Ti2VO4 [C2/m], (201)-oriented surface by r²SCAN+U => ionisation energy 3.56 eV
Ba3V2S8 [R-3m], (0001)-oriented surface by r²SCAN+rVV10 => ionisation energy 4.33 eV
Rb3YV2O8 [P-3m1], (0001) surface by r2SCAN => ionisation energy 5.97 eV
AgZnGaSe3 [I-42d], (110)-oriented surface by r²SCAN+rVV10 => ionisation energy 5.92 eV